Relaxed structures from a DFT study of Si on Ga's site at the Ga core of the Lomer edge dislocation in GaP (F-43m)

They can include metastable forms and reference structures, such as a clean host or a free molecule. Learned potentials proposed many of the starting structures, and made any amorphous part.

The defect in the dipole's cell (Ga279P280Si, charge -1), relaxed in r2SCAN:
560
Lattice="19.1433 -19.3605 -1.9294 19.1434 19.3605 1.9258 0 0 15.4207" pbc="T T T"
Ga 19.161 -17.293 -0.001
P 21.181 -15.912 -0.002
P 17.376 -15.84 -0.001
Ga 19.667 -11.756 0
Ga 23.496 -11.806 -0.002
Ga 15.912 -11.669 0
Ga 12.146 -11.513 0.001
P 25.492 -10.466 -0.003
P 21.603 -10.378 -0.001
P 10.207 -10.256 0.002
P 14.077 -10.26 0.001
P 17.822 -10.328 0
Ga 8.295 -6.407 -0.004
Ga 12.125 -6.419 -0.002
Ga 15.873 -6.297 -0.007
Ga 19.608 -6.217 0
Ga 23.47 -6.203 -0.002
Ga 27.393 -6.145 -0.001
Ga 31.311 -6.146 -0.002
P 10.218 -5.154 0
P 6.462 -5.013 -0.003
P 13.946 -5.007 -0.008
P 17.666 -4.837 0.002
P 21.482 -4.823 -0.001
P 25.372 -4.773 -0.001
P 33.332 -4.772 -0.003
P 29.353 -4.697 -0.002
Ga 8.981 -1.177 0.008
Ga 11.399 -1.149 -0.002
Ga 5.311 -0.783 0.003
Ga 15.105 -0.783 0.006
Ga 1.455 -0.705 0.001
Ga 18.962 -0.706 0
Ga 22.851 -0.662 0
Ga 35.852 -0.661 -0.003
Ga 26.777 -0.583 -0.002
Ga 31.921 -0.582 -0.002
P 18.778 -18.639 1.926
Ga 17.597 -14.49 1.927
Ga 21.394 -14.546 1.926
P 23.405 -13.201 1.926
P 19.552 -13.117 1.928
P 15.837 -12.989 1.927
Ga 10.207 -8.964 1.927
Ga 14.071 -8.967 1.927
Ga 17.826 -8.985 1.925
Ga 21.612 -8.989 1.927
Ga 25.489 -9.033 1.925
P 8.276 -7.694 1.925
P 12.143 -7.701 1.928
P 15.943 -7.612 1.923
P 19.696 -7.585 1.927
P 23.542 -7.609 1.926
P 27.414 -7.582 1.926
Ga 10.208 -3.874 1.929
Ga 6.569 -3.707 1.927
Ga 13.842 -3.704 1.926
Ga 17.481 -3.476 1.928
Ga 21.307 -3.445 1.926
Ga 25.25 -3.368 1.927
Ga 33.453 -3.367 1.924
Ga 29.351 -3.251 1.925
P 8.451 -2.425 1.929
P 11.962 -2.42 1.91
P 4.91 -2.123 1.928
P 15.504 -2.124 1.929
P 19.297 -2.058 1.927
P 23.162 -2.029 1.927
P 35.542 -2.028 1.924
P 27.169 -1.924 1.926
P 31.533 -1.924 1.925
Ga 7.856 1.84 1.931
Ga 12.55 1.842 1.933
Ga 3.879 2.021 1.929
Ga 16.533 2.021 1.928
Ga 20.397 2.067 1.928
Ga 24.153 2.131 1.926
Ga 34.544 2.13 1.926
Ga 27.696 2.56 1.928
Ga 31.001 2.559 1.924
P 10.206 2.985 1.929
P 5.989 3.334 1.928
P 14.422 3.33 1.926
P 18.376 3.446 1.927
P 22.179 3.524 1.926
P 25.754 3.772 1.927
P 32.943 3.77 1.926
P 29.349 4.111 1.926
Ga 8.27 7.416 1.928
Ga 12.145 7.416 1.928
Ga 16.059 7.548 1.924
Ga 19.888 7.605 1.926
Ga 23.645 7.694 1.927
Ga 27.41 7.848 1.927
P 10.208 8.874 1.927
P 14.067 8.893 1.927
P 17.951 8.979 1.925
P 21.733 9.032 1.927
P 25.481 9.102 1.928
Ga 19.952 13.145 1.927
Ga 23.683 13.059 1.924
Ga 16.09 13.159 1.927
P 18.079 14.539 1.927
P 21.895 14.525 1.926
Ga 19.161 -17.293 3.853
P 21.181 -15.913 3.853
P 17.376 -15.84 3.855
Ga 19.664 -11.752 3.855
Ga 23.495 -11.806 3.854
Ga 15.911 -11.667 3.854
Ga 12.145 -11.51 3.855
P 25.491 -10.466 3.853
P 21.602 -10.377 3.855
P 10.207 -10.251 3.856
P 14.076 -10.257 3.855
P 17.819 -10.323 3.854
Ga 8.293 -6.408 3.855
Ga 12.122 -6.411 3.855
Ga 15.876 -6.299 3.854
Ga 19.607 -6.214 3.854
Ga 23.47 -6.202 3.853
Ga 27.393 -6.144 3.853
Ga 31.311 -6.145 3.853
P 10.21 -5.155 3.855
P 6.458 -5.016 3.855
P 13.953 -5.013 3.854
P 17.665 -4.835 3.854
P 21.482 -4.823 3.854
P 25.372 -4.773 3.854
P 33.331 -4.772 3.852
P 29.352 -4.695 3.853
Ga 8.994 -1.18 3.855
Ga 11.415 -1.178 3.855
Ga 5.313 -0.783 3.856
Ga 15.1 -0.781 3.854
Ga 1.455 -0.706 3.856
Ga 18.962 -0.705 3.854
Ga 22.852 -0.662 3.854
Ga 35.852 -0.662 3.852
Ga 26.777 -0.583 3.853
Ga 31.921 -0.582 3.853
P 7.421 0.519 3.855
P 12.991 0.517 3.854
P 3.513 0.674 3.856
P 16.901 0.673 3.853
P 20.781 0.721 3.855
P 24.652 0.812 3.853
P 34.049 0.81 3.853
P 28.231 1.287 3.855
P 30.466 1.287 3.852
Ga 10.207 4.457 3.855
Ga 6.151 4.72 3.856
Ga 14.26 4.718 3.854
Ga 18.163 4.813 3.855
Ga 21.959 4.873 3.854
Ga 25.655 5.09 3.855
Ga 33.043 5.088 3.853
Ga 29.349 5.353 3.854
P 8.248 5.967 3.855
P 12.165 5.967 3.855
P 16.15 6.155 3.855
P 20.003 6.243 3.854
P 23.719 6.374 3.855
P 27.418 6.569 3.855
P 31.281 6.569 3.854
Ga 10.208 10.322 3.855
Ga 14.07 10.326 3.855
Ga 17.944 10.369 3.854
Ga 21.729 10.373 3.853
Ga 25.49 10.398 3.852
P 23.611 11.744 3.852
P 12.146 11.777 3.855
P 16.016 11.752 3.854
P 19.859 11.774 3.854
Ga 18.254 15.916 3.855
Ga 22.079 15.884 3.855
P 20.263 17.303 3.854
P 18.779 -18.639 5.781
Ga 17.598 -14.49 5.782
Ga 21.395 -14.546 5.78
P 23.407 -13.203 5.782
P 19.553 -13.118 5.781
P 15.837 -12.989 5.781
Ga 10.207 -8.963 5.784
Ga 14.071 -8.967 5.782
Ga 17.826 -8.984 5.783
Ga 21.611 -8.988 5.782
Ga 25.49 -9.033 5.78
P 8.276 -7.694 5.785
P 12.143 -7.701 5.781
P 15.943 -7.611 5.785
P 19.696 -7.584 5.781
P 23.542 -7.609 5.781
P 27.414 -7.581 5.78
Ga 10.208 -3.875 5.781
Ga 6.569 -3.707 5.783
Ga 13.843 -3.704 5.783
Ga 17.482 -3.476 5.781
Ga 21.307 -3.445 5.781
Ga 25.25 -3.368 5.782
Ga 33.453 -3.367 5.78
Ga 29.351 -3.251 5.781
P 8.451 -2.425 5.781
P 11.963 -2.42 5.798
P 4.91 -2.123 5.782
P 15.504 -2.124 5.78
P 19.297 -2.058 5.781
P 23.162 -2.029 5.782
P 35.542 -2.028 5.78
P 27.169 -1.924 5.781
P 31.533 -1.924 5.781
Ga 7.856 1.84 5.779
Ga 12.55 1.843 5.775
Ga 3.88 2.021 5.783
Ga 16.533 2.021 5.78
Ga 20.397 2.067 5.782
Ga 24.153 2.131 5.781
Ga 34.544 2.129 5.781
Ga 27.696 2.559 5.783
Ga 31 2.558 5.779
P 10.205 2.985 5.781
P 5.989 3.334 5.783
P 14.422 3.33 5.782
P 18.376 3.446 5.783
P 22.179 3.523 5.782
P 25.754 3.771 5.782
P 32.943 3.77 5.78
P 29.349 4.11 5.781
Ga 8.27 7.416 5.782
Ga 12.145 7.416 5.782
Ga 16.059 7.548 5.786
Ga 19.89 7.606 5.782
Ga 23.647 7.698 5.782
Ga 27.411 7.851 5.782
P 10.208 8.874 5.783
P 14.067 8.893 5.784
P 17.951 8.98 5.784
P 21.735 9.035 5.782
P 25.483 9.108 5.782
Ga 19.951 13.145 5.782
Ga 23.68 13.058 5.781
Ga 16.09 13.159 5.782
P 18.077 14.538 5.782
P 21.893 14.525 5.781
Ga 19.163 -17.293 7.708
P 21.184 -15.913 7.708
P 17.377 -15.84 7.709
Ga 19.667 -11.756 7.709
Ga 23.496 -11.805 7.708
Ga 15.912 -11.669 7.709
Ga 12.146 -11.513 7.709
P 25.492 -10.466 7.708
P 21.603 -10.377 7.709
P 10.207 -10.256 7.709
P 14.077 -10.26 7.708
P 17.822 -10.328 7.708
Ga 8.295 -6.407 7.715
Ga 12.126 -6.418 7.711
Ga 15.873 -6.296 7.716
Ga 19.608 -6.217 7.708
Ga 23.47 -6.202 7.709
Ga 27.393 -6.144 7.708
Ga 31.311 -6.145 7.708
P 10.218 -5.155 7.71
P 6.463 -5.012 7.715
P 13.946 -5.006 7.719
P 17.666 -4.837 7.707
P 21.482 -4.823 7.708
P 25.372 -4.772 7.71
P 33.331 -4.772 7.707
P 29.353 -4.697 7.708
Ga 8.982 -1.177 7.702
Ga 11.399 -1.149 7.709
Ga 5.311 -0.783 7.708
Ga 15.105 -0.784 7.702
Ga 1.455 -0.705 7.711
Ga 18.962 -0.707 7.708
Ga 22.851 -0.663 7.709
Ga 35.852 -0.662 7.707
Ga 26.777 -0.583 7.708
Ga 31.921 -0.582 7.709
P 7.418 0.523 7.709
P 12.994 0.521 7.707
P 3.513 0.675 7.711
P 16.901 0.674 7.708
P 20.78 0.721 7.71
P 24.651 0.812 7.709
P 34.049 0.81 7.709
P 28.231 1.288 7.71
P 30.466 1.287 7.707
Ga 10.207 4.461 7.702
Ga 6.153 4.718 7.71
Ga 14.251 4.705 7.715
Ga 18.16 4.812 7.711
Ga 21.957 4.873 7.708
Ga 25.654 5.089 7.709
Ga 33.043 5.088 7.708
Ga 29.349 5.353 7.708
P 8.248 5.968 7.71
P 12.164 5.967 7.71
P 16.143 6.147 7.716
P 20 6.242 7.709
P 23.718 6.374 7.708
P 27.418 6.569 7.708
P 31.281 6.569 7.707
Ga 10.208 10.323 7.71
Ga 14.07 10.327 7.71
Ga 17.946 10.372 7.709
Ga 21.73 10.373 7.71
Ga 25.49 10.399 7.71
P 23.612 11.745 7.711
P 12.146 11.778 7.71
P 16.016 11.753 7.71
P 19.861 11.776 7.71
Ga 18.254 15.916 7.71
Ga 22.079 15.883 7.709
P 20.263 17.303 7.709
P 18.787 -18.639 9.636
Ga 17.598 -14.49 9.637
Ga 21.395 -14.546 9.636
P 23.407 -13.201 9.636
P 19.553 -13.118 9.637
P 15.837 -12.99 9.637
Ga 10.206 -8.971 9.637
Ga 14.073 -8.973 9.637
Ga 17.832 -8.992 9.635
Ga 21.613 -8.989 9.637
Ga 25.49 -9.033 9.636
P 8.273 -7.705 9.635
P 12.143 -7.709 9.635
P 15.949 -7.622 9.635
P 19.698 -7.586 9.636
P 23.543 -7.609 9.636
P 27.414 -7.581 9.636
Ga 10.197 -3.898 9.644
Ga 6.568 -3.709 9.646
Ga 17.489 -3.485 9.634
Ga 21.308 -3.447 9.636
Ga 25.25 -3.368 9.637
Ga 33.455 -3.366 9.635
Ga 29.351 -3.251 9.635
P 8.463 -2.426 9.632
P 4.917 -2.12 9.639
P 15.51 -2.128 9.63
P 19.296 -2.058 9.636
P 23.161 -2.029 9.637
P 35.545 -2.028 9.635
P 27.169 -1.924 9.636
P 31.534 -1.924 9.636
Ga 7.865 1.843 9.632
Ga 12.515 1.832 9.624
Ga 3.884 2.022 9.638
Ga 16.526 2.018 9.634
Ga 20.394 2.067 9.637
Ga 24.151 2.131 9.636
Ga 34.546 2.13 9.636
Ga 27.695 2.56 9.638
Ga 31.001 2.559 9.635
P 10.201 2.99 9.634
P 5.994 3.333 9.64
P 18.37 3.444 9.639
P 22.176 3.523 9.636
P 25.753 3.771 9.637
P 32.943 3.77 9.635
P 29.349 4.11 9.636
Ga 8.271 7.416 9.637
Ga 12.143 7.417 9.637
Ga 16.06 7.552 9.638
Ga 19.888 7.605 9.636
Ga 23.645 7.694 9.636
Ga 27.41 7.848 9.636
P 10.207 8.876 9.637
P 14.066 8.894 9.638
P 17.952 8.982 9.637
P 21.734 9.033 9.637
P 25.481 9.102 9.635
Ga 19.953 13.146 9.637
Ga 23.683 13.06 9.639
Ga 16.09 13.16 9.638
P 18.079 14.539 9.638
P 21.896 14.526 9.637
Ga 13.86 -3.713 9.658
P 11.955 -2.414 9.679
P 14.404 3.31 9.652
Ga 19.163 -17.293 11.564
P 21.184 -15.913 11.563
P 17.377 -15.84 11.565
Ga 19.667 -11.756 11.565
Ga 23.496 -11.805 11.564
Ga 15.913 -11.67 11.565
Ga 12.145 -11.514 11.565
P 25.492 -10.466 11.563
P 21.603 -10.377 11.565
P 10.206 -10.257 11.566
P 14.077 -10.262 11.565
P 17.822 -10.328 11.564
Ga 8.285 -6.426 11.565
Ga 12.123 -6.43 11.565
Ga 15.889 -6.315 11.564
Ga 19.611 -6.218 11.564
Ga 23.471 -6.203 11.564
Ga 27.394 -6.144 11.564
Ga 31.311 -6.145 11.563
P 10.206 -5.177 11.565
P 6.459 -5.023 11.566
P 13.959 -5.036 11.565
P 17.667 -4.839 11.565
P 21.483 -4.823 11.564
P 25.372 -4.772 11.565
P 33.332 -4.771 11.563
P 29.353 -4.695 11.563
Si 11.469 -1.263 11.564
Ga 9.009 -1.219 11.565
Ga 5.333 -0.785 11.566
Ga 15.118 -0.813 11.564
Ga 1.466 -0.706 11.566
Ga 18.957 -0.71 11.564
Ga 22.849 -0.663 11.565
Ga 35.856 -0.661 11.562
Ga 26.776 -0.583 11.564
Ga 31.923 -0.582 11.564
P 7.475 0.517 11.565
P 12.932 0.45 11.563
P 3.533 0.675 11.566
P 16.886 0.675 11.564
P 20.774 0.721 11.565
P 24.648 0.813 11.564
P 34.053 0.81 11.564
P 28.23 1.287 11.565
P 30.466 1.286 11.562
Ga 10.207 4.461 11.565
Ga 6.153 4.72 11.566
Ga 14.255 4.718 11.564
Ga 18.16 4.812 11.565
Ga 21.957 4.873 11.564
Ga 25.654 5.089 11.564
Ga 33.044 5.088 11.563
Ga 29.349 5.353 11.564
P 8.249 5.968 11.565
P 12.164 5.969 11.565
P 16.147 6.153 11.565
P 20 6.242 11.564
P 23.718 6.373 11.564
P 27.418 6.568 11.563
P 31.281 6.568 11.563
Ga 10.208 10.323 11.565
Ga 14.069 10.327 11.566
Ga 17.945 10.372 11.564
Ga 21.727 10.371 11.564
Ga 25.485 10.391 11.563
P 23.61 11.741 11.564
P 12.145 11.778 11.566
P 16.016 11.753 11.565
P 19.86 11.775 11.565
Ga 18.257 15.916 11.565
Ga 22.082 15.883 11.565
P 20.268 17.304 11.565
P 11.956 -2.416 13.449
P 18.779 -18.639 13.491
Ga 17.598 -14.49 13.493
Ga 21.395 -14.547 13.491
P 23.407 -13.203 13.49
P 19.553 -13.118 13.492
P 15.837 -12.99 13.492
Ga 10.206 -8.971 13.494
Ga 14.073 -8.973 13.493
Ga 17.832 -8.992 13.493
Ga 21.613 -8.989 13.492
Ga 25.49 -9.033 13.491
P 8.273 -7.705 13.496
P 12.143 -7.71 13.495
P 15.948 -7.622 13.494
P 19.698 -7.586 13.493
P 23.543 -7.609 13.492
P 27.414 -7.581 13.491
Ga 10.196 -3.899 13.485
Ga 6.569 -3.709 13.486
Ga 13.861 -3.715 13.473
Ga 17.489 -3.485 13.495
Ga 21.308 -3.446 13.492
Ga 25.25 -3.368 13.492
Ga 33.455 -3.366 13.49
Ga 29.351 -3.251 13.492
P 8.463 -2.426 13.498
P 4.917 -2.12 13.493
P 15.509 -2.128 13.499
P 19.296 -2.058 13.492
P 23.161 -2.029 13.493
P 35.545 -2.028 13.49
P 27.169 -1.923 13.491
P 31.534 -1.924 13.491
Ga 7.865 1.843 13.499
Ga 12.517 1.831 13.503
Ga 3.884 2.022 13.495
Ga 16.527 2.018 13.494
Ga 20.394 2.067 13.493
Ga 24.151 2.131 13.491
Ga 34.546 2.13 13.491
Ga 27.696 2.56 13.493
Ga 31.001 2.559 13.489
P 10.202 2.99 13.496
P 5.994 3.332 13.491
P 14.404 3.31 13.477
P 18.37 3.444 13.492
P 22.176 3.523 13.492
P 25.753 3.771 13.492
P 32.943 3.77 13.491
P 29.349 4.11 13.491
Ga 8.271 7.416 13.494
Ga 12.143 7.417 13.493
Ga 16.06 7.551 13.492
Ga 19.888 7.605 13.492
Ga 23.645 7.694 13.492
Ga 27.41 7.847 13.492
P 10.207 8.875 13.493
P 14.066 8.894 13.493
P 17.952 8.982 13.492
P 21.733 9.033 13.492
P 25.481 9.102 13.492
Ga 19.952 13.145 13.492
Ga 23.677 13.054 13.492
Ga 16.09 13.16 13.493
P 18.079 14.539 13.493
P 21.894 14.525 13.492
P 7.418 0.524 15.421
P 12.994 0.52 15.422
P 3.513 0.675 15.422
P 16.901 0.674 15.419
P 20.78 0.722 15.42
P 24.651 0.812 15.419
P 34.049 0.81 15.419
P 28.231 1.288 15.421
P 30.466 1.287 15.417
Ga 10.207 4.461 15.428
Ga 6.153 4.718 15.421
Ga 14.252 4.705 15.414
Ga 18.16 4.811 15.42
Ga 21.957 4.873 15.419
Ga 25.654 5.089 15.42
Ga 33.043 5.088 15.418
Ga 29.349 5.353 15.419
P 8.248 5.967 15.421
P 12.165 5.967 15.419
P 16.143 6.147 15.415
P 20 6.242 15.419
P 23.718 6.373 15.42
P 27.417 6.568 15.42
P 31.281 6.568 15.419
Ga 10.208 10.323 15.421
Ga 14.07 10.327 15.421
Ga 17.945 10.371 15.419
Ga 21.727 10.371 15.42
Ga 25.485 10.391 15.421
P 23.61 11.741 15.42
P 12.146 11.778 15.421
P 16.016 11.752 15.42
P 19.86 11.775 15.42
Ga 18.257 15.916 15.42
Ga 22.082 15.883 15.42
P 20.268 17.304 15.42
